low-density a-InGaZnO4 (ρ = 5.53 g/cm³), Ga atom (bonded to 4 O; 2.57 Å from the defect) at an O vacancy holding one H (charge -1; as H on metal; the missing O was bonded to 1 In and 2 Ga; nearest metals Ga at 1.6 Å, In at 2.3 Å, Ga at 2.6 Å, Zn at 3.5 Å and Ga at 3.5 Å) | r²SCAN (remark: not checked against measurements; a learned potential made the glass; metals trap two of the electrons, and in HSE06 such forms are almost never as stable as charge +1; includes a lasting rearrangement of the glass; without the cell's charged background, about 0.2 eV higher per unit of positive charge; with the core hole its sign may differ) | ΔE_B(Ga 1s, initial state) with respect to the pristine-film Ga average 0.03 eV | ΔE_B(Ga 1s, initial state) with respect to the same site in the defect-free cell 0.10 eV